Simulation summary

Calculations on Nd3ThN4 (Pm-3m) with r2SCAN+rVV10 (remark: 4f moments left out) yield a magnetic moment of 0.0 μB/atom.
Calculations on AsTiZr (I4/mmm, No. 139) with phonons alone in PBEsol, at 300 K yield a mean free path of electrons at 300 K of 9.1 nm.
With PBEsol, harmonic, we obtain for NaLi3F4 (R-3m) a lowest optical phonon at Γ (negative if imaginary) by PBEsol of 117 cm⁻¹, a highest phonon at Γ without the LO shift by PBEsol of 589 cm⁻¹, a lowest phonon among the waves that double the cell (negative if imaginary) by PBEsol of 61 cm⁻¹, a most imaginary phonon (negative, or 0 if there is none) by PBEsol of 0 cm⁻¹, a top of the phonon spectrum by PBEsol of 599 cm⁻¹ and a mean phonon frequency by PBEsol of 285 cm⁻¹.
Calculations on BiTeZn (R-3m, No. 166) with r2SCAN+D4 yield a volume of 32 Å³/atom.
With DFT-HSE06, we obtain for CaI3Tl (R-3, No. 148) a calculated band gap of 4.1 eV.
Calculations on AsHMgSr (P3m1, No. 156) with DFT-HSE06 yield a calculated band gap of 2.3 eV.
Calculations on zinc-blende GaP (F-43m, No. 216) with evGW0 yield a calculated band gap of 2.5 eV. As measured, it has a band gap of 2.3 eV (zinc-blende, indirect).
With DFT-r2SCAN, we obtain for BaCu2SnS4 (P3121) a formation energy of -1.0 eV/atom.